Calculated properties

## gamma′-GaSe in R-3m, -1.5% biaxial strain in the (0001) plane
r²SCAN+D3(BJ) results
strain energy: 4.528 meV per atom
average in-plane stress (σ_xx + σ_yy)/2 (tensile > 0): -1.956 GPa